We ran r2SCAN+rVV10 on C15H14N2 (space group #43) and found that its C–H nearest-neighbor distance is 1.08 Å, its C–N nearest-neighbor distance is 1.16 Å and its closest C–C contact distance is 1.38 Å.
We ran r²SCAN on YMg2Sn3 (space group Cmmm) and found that its real part ε1 of the complex permittivity for 633 nm light is -11 and its imaginary part of the dielectric function at 633 nm is 18.
We ran HSE on Au2Ga2Se3S (space group #5) and found that its theoretical VBM–CBM gap is 2.28 eV.
We ran r²SCAN on Ba3Pd2In4 (space group #12) and found that its elastic constant C46 is 5.2 GPa.